Computed values

| formula | symmetry | theory | remark | energy relative to the composition-weighted average of NbN and NbC in their P63/mmc forms [meV per atom] |
|---|---|---|---|---|
| Nb6C5N | P-31m | SCAN | doubtful: it includes the strain energy of another functional's geometry | -7.032 |